According to HSE06, Zn substituting for Mg in MgPtO3 (R3c) (1 in 8) has a calculated maximum bandgap in the neighbourhood of the Fermi energy of 2.677 eV and a calculated occupied-unoccupied gap of 2.677 eV. According to BEEF-vdW, the point defect Cl_S (4-fold site) in Zr5S8 (R-3m, #166) (1 in 32) (remark: doubtful: the cells may differ in a second way, such as a distortion that only some of them made, so their differences needn't come from the stated change) has a near-Fermi-level density of states (DOS, window half-width ≈ 0.4 eV) of 0.384 states/eV per atom. At the PBEsol level, Ir3Rh5Co8 (P3m1, #156) shows a ΔHf of 0.08 eV per atom. According to r2SCAN, the point defect He_i (q = 0) in VMnAl2 (P4/mmm, #123) (32-atom cell, from the pure elements) (remark: doubtful) has an E_form of 4.70 eV. According to PBEsol, MnFeNi2 (R3m, #160) (remark: doubtful) has a net magnetic moment μ of 0.09 μ_B/atom. At the HSE06 level, the point defect Vac_S (q = 0) in RbEuS2O8 (C2/c, #15) (48-atom cell, from the pure elements) (remark: doubtful: it includes the strain energy of another functional's geometry) shows an E_form of 10.72 eV. At the r2SCAN level, CaMn4Ge6 (I-42m, #121) (remark: doubtful) shows a single-crystal elastic constant C11 of 148.4 GPa, a single-crystal elastic constant C12 of 23.28 GPa, a single-crystal elastic constant C13 of 47.53 GPa, a single-crystal elastic constant C33 of 207.4 GPa and a single-crystal elastic constant C44 of 44.99 GPa. According to PBEsol, Zr2Ir6B(111) surface (Fm-3m, #225) (9.3 Å film) has an E_surf of 2.67 J/m².